DFT results

Ba<sub>2</sub>MnNbO<sub>6</sub> (space group No. 62); r2SCAN+U; Mn quadrupolar coupling constant C<sub>Q</sub> (absolute value) 21.8 MHz; highest-frequency Mn NQR line 6.44 MHz; principal component of the electric field gradient at the niobium site -3.57 ×10²¹ V/m²; niobium electric field gradient (EFG) asymmetry parameter 0.41; Nb quadrupolar coupling constant C<sub>Q</sub> (absolute value) 27.6 MHz; highest-frequency Nb NQR line 4.54 MHz
Cs<sub>2</sub>CrCl<sub>5</sub> (space group No. 123); r2SCAN+U+rVV10; Cr quadrupolar coupling constant C<sub>Q</sub> (absolute value) 26.0 MHz; highest-frequency Cr NQR line 13.0 MHz
Ca₂HfRuO₆ (space group P2₁/c); r2SCAN; Hf quadrupolar coupling constant C<sub>Q</sub> (absolute value) 398 MHz; highest-frequency Hf NQR line 78.2 MHz; principal component of the electric field gradient at the ruthenium site 17.6 ×10²¹ V/m²; ruthenium electric field gradient (EFG) asymmetry parameter 0.31; Ru quadrupolar coupling constant C<sub>Q</sub> (absolute value) 195 MHz; highest-frequency Ru NQR line 57.5 MHz
BaPt<sub>3</sub>In<sub>4</sub> (space group No. 123); r2SCAN; In quadrupolar coupling constant C<sub>Q</sub> (absolute value) 53.3 MHz; highest-frequency In NQR line 8.83 MHz
Ca<sub>3</sub>PtGa<sub>3</sub>Si<sub>2</sub> (space group No. 189); r2SCAN; Ga quadrupolar coupling constant C<sub>Q</sub> (absolute value) 25.0 MHz; highest-frequency Ga NQR line 12.6 MHz; principal component of the electric field gradient at the silicon site -6.03 ×10²¹ V/m²; silicon electric field gradient (EFG) asymmetry parameter 0.00
Zr<sub>3</sub>Ni<sub>2</sub>Cu<sub>4</sub> (space group No. 189); r2SCAN; Ni quadrupolar coupling constant C<sub>Q</sub> (absolute value) 23.9 MHz; highest-frequency Ni NQR line 12.0 MHz
Zr2TiRh5 (space group Pbam); r2SCAN; Ti quadrupolar coupling constant C<sub>Q</sub> (absolute value) 16.0 MHz; highest-frequency Ti NQR line 3.31 MHz
ZnMnO<sub>3</sub> (space group No. 62); r2SCAN+U; Mn quadrupolar coupling constant C<sub>Q</sub> (absolute value) 20.2 MHz; highest-frequency Mn NQR line 5.89 MHz